Calculated properties

Calculations on tetragonal SiSn (I-4) (+1.6% biaxial strain in the (001) plane, other dimensions held) with evGW@r2SCAN yield a calculated lowest direct bandgap of 1.276 eV. With DFT-PBEsol, we obtain for B2 RuV (started as CsCl type) a mean density of states in a window of roughly ±0.2 eV centred on EF of 1.610 states/eV per atom, an average vF of 3.075 10⁵ m/s, a shear modulus (VRH average) of 84.92 GPa, a Young's modulus (Voigt–Reuss–Hill average) of 231.1 GPa, a single-crystal elastic constant C11 of 355.2 GPa and a single-crystal elastic constant C12 of 236.6 GPa. Calculations on ZnSn2Se3 (I4/mmm) with DFT (LDA) yield a mean density of states in a window of roughly ±0.2 eV centred on EF of 0.159 states/eV per atom. With MS-PBEl, we obtain for tetragonal Co5Y2P2 (P4/mmm) a calculated bandgap of 0.00 eV. With PET-OMat-S (machine-learned potential), we obtain for Pt6CdAl (P4/mmm) (on the lattice of Pt6InAl) a shear modulus (VRH average) of 50.53 GPa, a Young's modulus (Voigt–Reuss–Hill average) of 139.2 GPa, a single-crystal elastic constant C11 of 222.0 GPa, a single-crystal elastic constant C12 of 174.8 GPa, a single-crystal elastic constant C13 of 165.9 GPa and a single-crystal elastic constant C33 of 238.8 GPa. Calculations on tetragonal RuPbBaGe2 (I4mm) with SevenNet-l3i5 (machine-learned potential) (remark: without LO-TO splitting) yield a highest Γ-point phonon frequency of 221 cm⁻¹. With r2SCAN+D3(BJ), we obtain for monoclinic C2H6Cd (P2_1/c) (remark: doubtful) a direction-averaged hole mass mh (harmonic mean) of 1.377 m_e. Calculations on MgZn6Te7 (R3m) (+2.25% biaxial strain in the (11-20) plane) with DFT (r2SCAN) yield a c-axis length of 76.58 Å, a density ρ of 5.154 g/cm³, an average nearest-neighbor distance ⟨dNN⟩ of 2.679 Å, a distance from magnesium to the closest atom in its first coordination shell of 2.753 Å, a longest Mg–X distance (X = first-shell neighbor) of 2.855 Å and a lattice strain Δd/d0 of the (11-20) planes of -1.440 %. Calculations on NbCo4Ti5 (P4/mmm) with DFT-PBEsol yield a mean density of states in a window of roughly ±0.2 eV centred on EF of 1.112 states/eV per atom, a near-EF spin polarization of 3.95 % and a maximum atom-resolved spin moment of 0.325 μ_B. Calculations on monoclinic Hf3S5Se (Cm) (+0.75% shear strain between [010] and [100]) with HSE06+D3 yield an average nearest-neighbor distance ⟨dNN⟩ of 2.538 Å, a distance from hafnium to the closest atom in its first coordination shell of 2.520 Å and a longest Hf–X distance (X = first-shell neighbor) of 2.661 Å. Calculations on tetragonal CuAgBaAs2 (P4/nmm) with hybrid DFT (HSE06) yield an atomic volume of 21.5 Å^3/atom. With DFT (r2SCAN), we obtain for orthorhombic Zr3HfSiC2 (Cmcm) an atomic volume of 16.0 Å^3/atom. Calculations on YLuSc2O6 (P-3m1) with DFT (r2SCAN) yield an atomic volume of 13.4 Å^3/atom. Calculations on Zr3TaSe8 (P2/m) with r2SCAN+rVV10 yield a density ρ of 5.966 g/cm³ and an average nearest-neighbor distance ⟨dNN⟩ of 2.652 Å. Calculations on orthorhombic AlSF (Amm2) with HSE06+D3 yield a calculated lowest direct bandgap of 4.363 eV. With WC, we obtain for tetragonal RhIrCr2Hf4 (P4/mmm) a total magnetic moment per atom of 0.20 Bohr magnetons per atom. With hybrid DFT (HSE06), we obtain for hexagonal TaKSe2 (P6_3/mmc) a formation enthalpy of -1.06 eV atom⁻¹. With WC, we obtain for cubic InCuIrTi (F-43m) an atomic volume of 15.3 Å^3/atom. With DFT-PBEsol, we obtain for monoclinic BiSnAu2 (Cm) a ΔE relative to the Pmmn configuration of 7.442 meV per atom. Calculations on RaZn2P2 (P-3m1) with TM yield a direction-averaged hole mass mh (harmonic mean) of 0.222 m_e. Calculations on SrPb2Te3 (P-3m1) (on the lattice of SrSn2Te3) with hybrid DFT (HSE06) yield a θD from elastic constants of 192.9 K. Calculations on orthorhombic Co2VTa3 (Fmm2) with r2SCAN+SOC yield a calculated bandgap of 0.00 eV. With DFT-PBEsol, we obtain for rhombohedral Sn2Ca3GeF18 (R32) a median optical transition energy of 12.62 eV. With DFT (r2SCAN), we obtain for orthorhombic CrMo6Ta (Cmmm) a density ρ of 10.88 g/cm³, an average nearest-neighbor distance ⟨dNN⟩ of 2.699 Å, a lattice parameter along the a axis of 6.280 Å, a unit-cell edge length b of 8.871 Å, a c-axis length of 4.432 Å and an avg. NN distance at the Ta site (8 neighbors) of 2.729 Å. With hybrid DFT (HSE06), we obtain for cubic Pd3Ir (Pm-3m) (on the lattice of IrRh3) a calculated bandgap of 0.00 eV. With DFT-PBEsol, we obtain for trigonal Nb2LiNaS4 (P-3m1) an εs of 13.6. With PET-OMat-S (machine-learned potential), we obtain for tetragonal ZnMgSrSi2 (P4_2/mmc) a ΔE relative to the I-4m2 configuration of 2.261 meV per atom. Calculations on CrPt3 (I4/mmm) (spins up-down-up-down) with DFT-PBEsol yield an average nearest-neighbor distance ⟨dNN⟩ of 2.717 Å. Calculations on trigonal Ta2WS2Se4 (P3m1) with r2SCAN+D3(BJ) yield an atomic volume of 21.3 Å^3/atom. Calculations on cubic InPtTi6 (Pm-3) with hybrid DFT (HSE06) yield a mean density of states in a window of roughly ±0.2 eV centred on EF of 0.595 states/eV per atom, a shear modulus (VRH average) of 67.54 GPa, a Young's modulus (Voigt–Reuss–Hill average) of 175.5 GPa, a single-crystal elastic constant C11 of 256.8 GPa, a single-crystal elastic constant C12 of 90.27 GPa and a single-crystal elastic constant C44 of 58.69 GPa. With SevenNet-0 (machine-learned potential), we obtain for rhombohedral Sn2Pb2ZnTe5 (R3m) (remark: without LO-TO splitting) a highest Γ-point phonon frequency of 139 cm⁻¹. With PET-OMat-S (machine-learned potential), we obtain for tetragonal Co4Mn3 (I4mm) a shear modulus (VRH average) of 78.60 GPa, a Young's modulus (Voigt–Reuss–Hill average) of 194.6 GPa, a relative energy E_rel (reference: I4/mmm structure) of 62.91 meV per atom, a ν_VRH of 0.238, a polycrystalline longitudinal sound velocity of 5.242 km/s and a transverse wave speed cT in a polycrystalline solid of 3.073 km/s.